DFT results

With HSE06 ΔSCF on r²SCAN geometries, we obtain for an O atom (neighbours Ga at 2.02 Å (which has 5 O), In at 2.08 Å (5 O), In at 2.10 Å (5 O), Zn at 2.40 Å (5 O); 2.55 Å from the defect) at an O vacancy holding one H (charge -1; as H on metal; the missing O was bonded to 1 In, 1 Ga and 1 Zn; nearest metals In at 1.6 Å, Ga at 1.7 Å, Zn at 2.5 Å, Zn at 2.7 Å and Ga at 3.7 Å) in amorphous InGaZnO<sub>4</sub> (remark: not checked against measurements; a learned potential made the glass; metals trap two of the electrons, and in HSE06 such forms are almost never as stable as charge +1; without the cell's charged background, about 0.2 eV higher per unit of positive charge) an O 1s XPS binding energy shift vs. the mean over O atoms in the defect-free film of -0.49 eV.